DFT results

Crystal	Symmetry	Functional	Remark	Harmonic average of the effective mass of holes over crystal directions [m₀]
ScPoBr	Pmmn	r2SCAN+D3(BJ)-ATM	doubtful	0.304